First-principles data

We ran DD-PBE0 on HSE06 geometries on a Si-on-N antisite defect neighboring a N vacancy in β-silicon nitride (charge -3, spin 1/2, on the N site with 3 Si at a mean 1.74 Å and the N site with 3 Si at a mean 1.74 Å, about C1 symmetry, nucleus: Si with 2 N at 1.79 to 1.83 Å and 2 Si at 2.18 to 2.34 Å, 2.34 Å from the atom with the most spin) (remark: the isotropic part lacks core polarization) and found that its ²⁹Si isotropic hyperfine coupling constant is -86.9 MHz and its ²⁹Si anisotropic HFCC A_aniso (A∥ = A_iso + 2A_aniso) is -12.9 MHz.